compound	space group	case	method	remark	result	measured
H6 Li2 O10 S1 Se1	P1, No. 1	+0.8% biaxial strain in the (010) plane	DFT (PBEsol)	-	unit-cell parameter a 5.404 Å; cell length b 5.454 Å; c 7.675 Å; ρ 2.421 g/cm³; average nearest-neighbor distance ⟨d$_{NN}$⟩ 1.327 Å; shortest Se–X distance (X in the first shell) 1.633 Å	-
TaNb$_2$N$_3$	P2$_1$/m	+1% uniaxial strain along [001]	DFT (r2SCAN)	-	unit-cell parameter a 5.451 Å; cell length b 3.065 Å; c 7.734 Å; ρ 10.52 g/cm³; average nearest-neighbor distance ⟨d$_{NN}$⟩ 2.189 Å; shortest N–X distance (X in the first shell) 2.169 Å	-
BaSrMnO4	Pna21	-	PBE+U	-	unit-cell parameter a 7.388 Å; cell length b 10.77 Å; c 5.954 Å	-
Cu3AsSe4	I-42m	-	DFT (PBE)	-	unit-cell parameter a 5.638 Å; c 11.19 Å; ρ 5.427 g/cm³; average nearest-neighbor distance ⟨d$_{NN}$⟩ 2.421 Å	a = 5.57, c = 10.957 Å (298 K), density 5.61 g/cm³
TaNbO$_5$	Pmn2$_1$	-1.5% biaxial strain in the (001) plane	DFT (LDA)	-	unit-cell parameter a 3.754 Å; cell length b 3.810 Å; c 13.07 Å; ρ 6.287 g/cm³; average nearest-neighbor distance ⟨d$_{NN}$⟩ 1.895 Å; shortest Nb–X distance (X in the first shell) 1.852 Å	-
RuCuAl	F$\bar{4}$3m	+1.5% biaxial strain in the (111) plane	DFT (PBE)	-	unit-cell parameter a 5.689 Å; ρ 6.920 g/cm³; average nearest-neighbor distance ⟨d$_{NN}$⟩ 2.447 Å; shortest Ru–X distance (X in the first shell) 2.448 Å; maximum distance from Ru to its first-shell neighbors 2.469 Å; out-of-plane strain normal to (111) -2.424 %	-
Li6CoB4O10	P-1	-	PBE+U	-	unit-cell parameter a 3.302 Å; cell length b 6.712 Å; c 9.342 Å	-
MgZnGa4O8	F-43m	-	DFT (PBE)	-	unit-cell parameter a 8.460 Å; ρ 5.446 g/cm³; average nearest-neighbor distance ⟨d$_{NN}$⟩ 2.004 Å; shortest Mg–X distance (X in the first shell) 1.993 Å; maximum distance from Mg to its first-shell neighbors 1.993 Å	-
Cr$_5$B$_3$	I4/mcm	-1.2% uniaxial strain along [001]	DFT (PBE)	-	unit-cell parameter a 5.450 Å; c 9.820 Å; ρ 6.658 g/cm³; average nearest-neighbor distance ⟨d$_{NN}$⟩ 2.085 Å; shortest Cr–X distance (X in the first shell) 2.150 Å; maximum distance from Cr to its first-shell neighbors 2.478 Å	unstrained Cr5B3 (D8_l (Cr5B3 type), I4/mcm): a = 5.48 Å
ZrTaNb2N4	P-6m2	+3% uniaxial strain along [0001]	DFT (r2SCAN)	-	unit-cell parameter a 2.992 Å; c 11.52 Å; ρ 9.560 g/cm³; average nearest-neighbor distance ⟨d$_{NN}$⟩ 2.225 Å; shortest Ta–X distance (X in the first shell) 2.235 Å; maximum distance from Ta to its first-shell neighbors 2.235 Å	-
MnPS$_3$ (manganese phosphorus trisulfide)	-	2D sheet	DFT (PBE)	not the ground state	unit-cell parameter a 6.086 Å; average nearest-neighbor distance ⟨d$_{NN}$⟩ 2.163 Å; vertical height h between the lowest and highest atoms 3.243 Å	-
Al$_5$As$_4$Sb	I$\bar{4}$m2	+0.5% biaxial strain in the (001) plane	DFT (PBEsol)	-	unit-cell parameter a 4.111 Å; c 28.68 Å; ρ 3.812 g/cm³; average nearest-neighbor distance ⟨d$_{NN}$⟩ 2.493 Å; shortest Al–X distance (X in the first shell) 2.478 Å; maximum distance from Al to its first-shell neighbors 2.619 Å	-
hawleyite (cadmium sulfide)	-	-	DFT (PBEsol)	-	unit-cell parameter a 5.833 Å; ρ 4.836 g/cm³; average nearest-neighbor distance ⟨d$_{NN}$⟩ 2.526 Å; shortest interatomic distance involving Cd 2.526 Å	a = 5.81 Å (zincblende, 298 K), density 4.82 g/cm³ (cubic)
NaCd	Pmmn	-	DFT (PBEsol)	-	unit-cell parameter a 3.139 Å; cell length b 5.158 Å; c 5.953 Å; ρ 4.665 g/cm³; average nearest-neighbor distance ⟨d$_{NN}$⟩ 3.137 Å	-
Ni$_2$PbSb$_3$O$_8$	Ama2	-	PBE+U	-	unit-cell parameter a 6.207 Å; cell length b 12.10 Å; c 11.79 Å	-
CoNiO$_2$	R$\bar{3}$m	-	DFT (PBEsol)	-	unit-cell parameter a 2.846 Å; c 15.05 Å; ρ 7.063 g/cm³; average nearest-neighbor distance ⟨d$_{NN}$⟩ 2.059 Å	-
Ta$_4$VC$_5$	R$\bar{3}$m	+1% biaxial strain in the (0001) plane	DFT (PBE)	-	unit-cell parameter a 3.168 Å; c 37.81 Å; ρ 12.65 g/cm³; average nearest-neighbor distance ⟨d$_{NN}$⟩ 2.210 Å; shortest V–X distance (X in the first shell) 2.164 Å; maximum distance from V to its first-shell neighbors 2.164 Å	-
Pb$_2$SeTe	Pmc2$_1$	+3% biaxial strain in the (100) plane	DFT (PBEsol)	-	unit-cell parameter a 4.352 Å; cell length b 4.573 Å; c 13.08 Å; ρ 7.921 g/cm³; average nearest-neighbor distance ⟨d$_{NN}$⟩ 2.989 Å; shortest Te–X distance (X in the first shell) 3.128 Å	-
Zn$_8$S$_7$Se	P3m1	+3% uniaxial strain along [0001]	DFT (LDA)	-	unit-cell parameter a 3.738 Å; c 25.38 Å; ρ 4.467 g/cm³; average nearest-neighbor distance ⟨d$_{NN}$⟩ 2.311 Å; shortest Se–X distance (X in the first shell) 2.374 Å; maximum distance from Se to its first-shell neighbors 2.440 Å	-
LuSbV$_2$O$_8$	I$\bar{4}$m2	-	PBE+U	-	unit-cell parameter a 7.141 Å; c 6.361 Å	-
WMoS$_4$	P$\bar{3}$m1	-	PBE+D3(BJ)	-	unit-cell parameter a 3.151 Å; c 24.20 Å; ρ 6.513 g/cm³; average nearest-neighbor distance ⟨d$_{NN}$⟩ 2.403 Å; shortest S–X distance (X in the first shell) 2.399 Å; maximum distance from S to its first-shell neighbors 2.407 Å	-
ZrWMo$_2$N$_4$	P$\bar{3}$m1	+2.4% biaxial strain in the (0001) plane	DFT (PBE)	-	unit-cell parameter a 2.976 Å; c 11.46 Å; ρ 9.884 g/cm³; average nearest-neighbor distance ⟨d$_{NN}$⟩ 2.208 Å; shortest Mo–X distance (X in the first shell) 2.188 Å; maximum distance from Mo to its first-shell neighbors 2.247 Å	-
CuGaSSe	Pmm2	-1% biaxial strain in the (001) plane	DFT (PBE)	-	unit-cell parameter a 3.819 Å; cell length b 3.874 Å; c 5.643 Å; ρ 4.859 g/cm³; average nearest-neighbor distance ⟨d$_{NN}$⟩ 2.347 Å; shortest S–X distance (X in the first shell) 2.290 Å	-
TiAl3N4	P-43m	at 4 GPa	DFT (PBEsol)	-	unit-cell parameter a 4.407 Å; ρ 3.587 g/cm³; average nearest-neighbor distance ⟨d$_{NN}$⟩ 1.902 Å; average distance from the Ti site to its 4 nearest neighbors 1.947 Å	-